Calculated properties

| compound | space group | case | theory | greatest distance moved by any host atom [Å] |
|---|---|---|---|---|
| monoclinic HfO2 | P21/c | neutral H interstitial, 24-atom cell | PBE | 0.269 |
| Ta2BP | R-3m, no. 166 | neutral C interstitial (C_i), 28-atom simulation cell | r²SCAN | 0.718 |
| zinc-blende GaN | F-43m | neutral Li interstitial, 32-atom cell | PBEsol | 0.101 |
| PbFCl-type BaFCl | - | neutral H interstitial (H_i), 24-atom simulation cell | PBE | 0.092 |
| AlInN2 | Cm, no. 8 | neutral H interstitial (H_i), +1% biaxial epitaxial strain on (10-10) (ordered-phase indexing), 32-atom simulation cell | PBEsol | 0.226 |
| GeSb2Se4 | R-3m, no. 166 | neutral native Ge interstitial (Ge_i), +1.5% biaxial epitaxial strain on (0001) (ordered-phase indexing), 28-atom simulation cell | PBEsol | 0.631 |
| chromite (Cr2FeO4) | - | neutral Li interstitial (Li_i), 28-atom simulation cell | PBEsol | 0.912 |
| NiMg3F8 | P2/m, no. 10 | neutral H interstitial (H_i), 24-atom simulation cell | PBEsol | 0.692 |
| shandite-type Sn2Co3S2 | - | neutral vacant Co site (Va_Co), 28-atom simulation cell | PBE | 0.223 |
| Ta8Ag2O21 | C2/m, no. 12 | neutral vacant O site (Va_O) (site 6 of 8), 31-atom simulation cell | r²SCAN | 0.171 |
| Hf3S4Se2 | P-3m1, no. 164 | neutral Cu interstitial (Cu_i), 36-atom simulation cell | PBE+D3(BJ) | 0.110 |
| SnPbSe2 | P4/nmm, no. 129 | neutral H interstitial (H_i), 32-atom simulation cell | PBE | 0.315 |
| AlInSc2O6 | R3, no. 146 | neutral native O interstitial (O_i), 40-atom simulation cell | r²SCAN | 0.777 |
| TaN | P-3m1, no. 164 | neutral O interstitial (O_i), 36-atom simulation cell | r²SCAN | 0.852 |
| Cu4Hf3Ge2 | P-62m, no. 189 | neutral C interstitial (C_i), 27-atom simulation cell | LDA | 0.276 |
| NiS | P42/mmc, no. 131 | neutral H interstitial (H_i), 32-atom simulation cell | PBEsol | 0.141 |